First-principles data

compound & symmetry & lab value & functional & formation energy [eV per atom] \\
\hline
hexagonal lithium iodide & - & LiI (cubic, Fm-3m): formation enthalpy -270.3 kJ/mol (298 K) & DFT (PBEsol) & -1.4 \\
IrRu & P$\bar{6}$m2, #187 & - & vdW-DF-cx & 0.0 \\
monoclinic Se4 Ta1 Y1 & P2/c & - & DFT-LDA & -1.1 \\
BeCdSSe & P3m1, #156 & - & DFT (PBEsol) & -0.7 \\
ZnNa$_2$Ge & F$\bar{4}$3m, #216 & - & PET-OMat-S (machine-learned potential) & 0.0 \\
L12 AuAg$_3$ & - & - & PET-OMAD-S (machine-learned potential) & 0.0 \\
ordered Sc$_{0.5}$In$_{0.5}$N & R3m, #160 & - & r²SCAN+rVV10 & -1.0 \\
ordered Hf$_{0.5}$Zr$_{0.5}$WN$_2$ & I$\bar{4}$m2, #119 & - & PET-MAD-S 1.6 (machine-learned potential) & -0.8 \\
B1 strontium monosulfide & - & formation enthalpy -108.1 kcal/mol, or -2.344 eV/atom (NaCl type) & DFT-LDA & -2.3 \\
Ti$_2$MoN$_3$ & I4/mmm, #139 & - & r2SCAN meta-GGA & -1.4 \\
ZrAg2Zn & Fm-3m & - & DFT (PBEsol) & -0.1 \\
ordered Hg$_{0.5}$Cd$_{0.5}$S & P3m1, #156 & - & DFT (PBE) & -0.4 \\